{"formula": "spinel MnFe2O4", "sg": "Fd-3m", "xc": "vdW-DF2", "bulk elastic modulus [GPa]": 141, "measured": "bulk modulus = 185 GPa (spinel)"}